{"formula": "Co₅Pd₃", "sg": "R3m", "case": "ferromagnetic configuration", "xc": "optPBE-vdW", "remark": "doubtful: it includes the strain energy of another functional's geometry", "formation energy from the elements [eV per atom]": 0.10}
{"formula": "BaMgTe₂", "sg": "P4/mmm", "xc": "HSE", "formation energy from the elements [eV per atom]": -1.25}
{"formula": "Ta₄Sb₂AsP", "sg": "P3̄m1", "xc": "HSE", "formation energy from the elements [eV per atom]": -0.24}
{"formula": "TaCu₃", "sg": "Fm3̄m", "xc": "HSE", "formation energy from the elements [eV per atom]": 0.18}